Calculated properties

a shorted capacitor of polar (Pca21) Hf0.5Zr0.5O2 (001) between N-ended ZrN(111) electrodes, 8 cation planes thick, ordered alloy, rock-salt ZrN strained to fit the film, abrupt single-domain model, polarization counted from cubic fluorite | r2SCAN+rVV10 (remark: not checked against measurements; the electrode is strained by up to 6.7%; an electrode reconstructed) | out-of-plane polarization Pz of the film's central structure, evaluated at zero field with cubic fluorite as the reference: 59.5 μC/cm² | displacement field D in the middle of the film: 60.8 μC/cm² | perpendicular strain ε⊥ at the centre of the film, measured from bulk with the same in-plane lattice: -0.4 %
individual P atom on the (10-10) surface of Ru | RPBE (remark: the same calculation in r2SCAN+rVV10 missed its lab check on barriers; the slab's magnetism may be an artefact) | minimum activation energy for surface diffusion by hopping: 0.628 eV | Ea for hopping along the second-fastest diffusion direction: 1.044 eV
Nb at the Σ11 (113)[1-10] symmetric tilt grain boundary of fcc Rh, A = 0.84 nm² per solute | DFT-PBEsol (remark: the same calculation in r2SCAN missed its lab check) | minimum segregation energy over all sites, relative to a substitutional site in bulk Rh (negative if bound): -0.06 eV
wurtzite BeO, stress-free | HSE06 on r2SCAN+rVV10 geometries (remark: this method missed its lab check) | theoretical bandgap: 9.6 eV
Mg3CdTe4 [No. 215], Er substituting for Mg (Er_{Mg}), chemically ordered alloy | r2SCAN+rVV10 with HSE06 band edges (remark: the carriers may be the host's own; spin-orbit coupling matters here, and is left out; the host's gap may be too narrow; this method missed its lab check; 4f levels left out) | (+1/-1) transition level above the valence band: 2.50 eV | (+1/-1) transition level below the conduction band: 0.26 eV
amorphous ZrO2, reaction Zr-O + H2S → Zr-SH + H-O of one molecule with one Zr-O bond, at one 2.23 Å bond picked for a low transition state, with the attacked Zr bonded to 6 O, and the leaving O to 4 Zr at angles of 96°, 100° and 121° to the bond, before the molecule comes | r2SCAN+rVV10 (remark: a learned potential made the glass) | Bader charge on the attacked Zr atom: 2.66 e | Bader charge of the leaving oxygen: -1.35 e
hexagonal La2O3 [P-3m1], Ni on La's site, net spin 6 μB at charge +3 and 5 μB at charge +2 | HISS (remark: the same atoms are lower as another defect; the spin is unsure; the host also self-traps holes; such values missed their lab check) | vertical hole photoionization energy of the defect in charge state +3: 2.24 eV
conversion of adsorbed Al(CH3)2Cl2 and adsorbed RuCl(CO)3 into adsorbed Ru(CH3)Cl(CO)3 and adsorbed Al(CH3)Cl2 on Al/Ru-terminated RuAl(110) | harmonic transition-state theory on optB88-vdW//rev-vdW-DF2 (remark: the same calculation in rev-vdW-DF2 missed its lab check on barriers; a bond is so stretched that an adsorbate may be little more than its pieces; the barrier may be far too high, as the path may not begin at the reactant's lowest pose; the path may not begin at the reactant's pose) | log₁₀(k1/s⁻¹), forward step, per site with θ = 1 for each adsorbed reactant, T = 200 °C: -8.4 | log₁₀(k1/s⁻¹), forward step, per site with θ = 1 for each adsorbed reactant, T = 300 °C: -4.5 | log₁₀(k1/s⁻¹), forward step, per site with θ = 1 for each adsorbed reactant, T = 400 °C: -1.7
GaN [No. 186], Cd_Ga at an (a+c)-type threading mixed dislocation, slip vector 1/3⟨11-23⟩, slip plane (1-100), line sense [0001], minimum-energy core found, single defect in a cell 10.4 Å long along the line | DFT-r2SCAN (remark: not checked against measurements) | core-site defect level (0/-1) above bulk Ev: 0.94 eV | (0/-1) transition level above the bulk valence band maximum for the defect in bulk material: 0.22 eV
aqueous cleavage of the Si-O bond of SiH-O at a corner of the cage Si4O6, whose other corners bear H (a cluster model of hydrogen silsesquioxane) by water (helped by H3PO4), 3 extra explicit H2O, [etchant] = 1 M, associative pathway | ωB97M-V/SMD//B3LYP-D4 (remark: this method missed its lab check) | E_elec rel. to isolated reactants (2nd intermediate, adduct): -27.2 kJ/mol
α-cristobalite SiO2(101) with a single-silanol density of 4.9 nm⁻², reaction B-O-H* + GaMe3 → B-O-GaMe2* + CH4 (next cycle's ligand exchange; following O-H* + BCl3 → O-BCl2* + HCl and then O-BCl2* + H2O → O-BCl(OH)* + HCl and then O-BCl(OH)* + H2O → O-B(OH)2* + HCl; the grafted B is bonded to one O of the surface), A_cell = 1.63 nm² | r2SCAN+rVV10 | saddle-point distance R(H···C) of the bond formed in the reaction: 1.32 Å | saddle-point distance R(Ga···O) of the bond formed in the reaction: 3.01 Å | TS bond length of the scissile O-H bond: 1.34 Å | TS bond length of the scissile Ga-C bond: 2.19 Å | lower bound for the imaginary frequency ν‡ at the saddle point: 961 cm-1
bare monoclinic-phase HfO2 (-111) substrate, surface Hf atom (bonded to 6 O, and to O of the adsorbate; 1.1 Å below the adsorbate-free surface's top heavy atom) beside reacted SOCl2 (split into ClOS (on Hf and O) and Cl (on Hf)), adsorption density 0.76 nm⁻² | HSE06 ΔSCF on r2SCAN+rVV10 geometries (remark: its lab check passed, but had no case like this; other products may be lower; less sure for a transition metal in a compound) | binding energy offset of the hafnium 4f7/2 photoemission peak from the substrate's own peak: 0.26 eV
hydroxylated wurtzite ZnO(0001), with 5.6 bridging OH per nm², surface Zn atom (bonded to 5 O; 1.1 Å below the adsorbate-free surface's top heavy atom; one of 2 alike) beside intact adsorbed SiMe3(NMe2), coverage 0.92 per nm² | r2SCAN on r2SCAN+rVV10 geometries (remark: the slab has an unscreened polarization field; a bond of the surface opens) | ground-state Bader charge of Zn: 1.36 e | Bader atomic charge q(Zn) in the core-hole final state, hole charge counted: 1.94 e | initial-state Zn 2p3/2 CLS range over like atoms (max − min): 0.09 eV
amorphous InGaZnO_x (In/Ga/Zn molar ratio 3/2/1), O atom (bonded to 2 In and 1 Ga; 3.97 Å from the defect) at an O vacancy (charge 0; the missing O was bonded to 1 In, 1 Ga and 1 Zn; nearest metals In at 1.8 Å, Ga at 2.5 Å, Zn at 2.6 Å, Zn at 2.7 Å and In at 3.3 Å) | DFT-r2SCAN (remark: such values missed their lab check; a learned potential made the glass; it may ionize in a larger cell) | C_Q(¹⁷O): 3.70 MHz | EFG asymmetry parameter η: 0.30
Ge–O bond cleavage in GeF3-OSiH3 (a cluster model of SiGe oxide) by HF in aqueous solution, 3 extra explicit H2O, [etchant] = 1 M, associative pathway | ωB97M-V/SMD//B3LYP-D4 (remark: this method missed its lab check) | G_rel of the 1st intermediate (adduct, T = 25 °C, referenced to separated reactants): -26.3 kJ/mol | Gibbs free energy of TS2 (Ge–O bond formation with H transfer) relative to the separated reactants at 25 °C: -17.1 kJ/mol
β-ZrF4(100) slab with one ZrF4 unit added, reaction Zr* + F* + Htfac(g) → Zr(tfac)* + HF(g) (tfac = trifluoroacetylacetonate) at the added Zr atom (originally bonded to 6 F), 1.54 nm² slab cell | RPBE//r2SCAN+rVV10 (remark: not checked against measurements) | ΔE of ligand uptake: 0.14 eV